Calculated properties

We ran r2SCAN+rVV10 on a free-standing (111) film of 5 cation layers cut from polar orthorhombic (Pca21) HfO2 (polar axis c, 1×2 cell, with 1 × (OH⁻ added on the positive face and H⁺ added on the negative face) per 90 Å² cell) (remark: not checked against measurements) and found that its ⟨d(M–OH)⟩ for μ_2-OH on the P+ face is 2.26 Å and its mean atoms-in-molecules (AIM) charge of OH shared by 2 cations on the positively poled face is -0.69 e. When a free-standing (-111) film of 5 cation layers cut from monoclinic (P21/c) Hf0.5Zr0.5O2 (Hf and Zr in alternate planes, with 3 H2O taken up on each face per 44 Å² cell) is calculated with r2SCAN+rVV10 (remark: not checked against measurements), the mean cation–OH bond distance for 2-fold coordinated OH at the surface is 2.20 Å, the mean QTAIM charge of surface OH with 2 nearest-neighbour cations is -0.70 e, the average metal–H₂O bond length of surface μ_1-H₂O is 2.30 Å and the average q_Bader of surface H₂O bound to 1 cation is 0.00 e. When a free-standing ZrO₂ slab (parent phase: polar orthorhombic Pca21, orientation: (011), cation layers: 8) (polar axis c, with 1 HF taken up on each face per 38 Å² cell) is calculated with r2SCAN+rVV10 (remark: not checked against measurements; it may have no barrier to the lower form; only metastable), the mean distance from OH to its 2 neighboring cations at the surface with negative polarization charge is 2.20 Å and the mean atoms-in-molecules (AIM) charge of OH shared by 2 cations on the negatively poled face is -0.70 e.